{"formula": "Ag3B6O10I", "sg": "R3m, #160", "case": "gap: HSE06, wavelength: 532, thickness: 500", "xc": "r2SCAN with independent particles and HSE06's gap, at 532 nm", "refractive index at 532 nm, if that lies below the direct gap": 1.90, "birefringence at 532 nm, if that lies below the direct gap": 0.094}